DFT results

When monoclinic ordered Y₂Si₁.₅Ge₁.₅ in Cm is calculated with mBEEF (remark: doubtful: it includes the strain energy of another functional's geometry), the energy of mixing from Y2Ge3 and Y2Si3 in the Immm structure is -3.525 meV/atom.
When HfPdSb in P-62m is calculated with DFT (PBEsol), the formation energy is -0.6 eV/atom.